Calculations on a molybdenum-for-aluminum substitution (Mo_{Al}) in wurtzite AlN (P63mc, no. 186) (charge 0, spin 1/2, about Cs symmetry, nucleus: Al with 4 N at 1.87 to 1.89 Å, 3.19 Å from the atom with the most spin, mean of 2 alike) with HSE06 (remark: the ground state is unsure; the isotropic part lacks core polarization) yield a smallest-magnitude principal value of the ²⁷Al hyperfine tensor of 2.44 MHz, a principal ²⁷Al hyperfine coupling of second-largest magnitude of 3.08 MHz and an aluminum-27 A-tensor principal value with the largest magnitude of 4.35 MHz.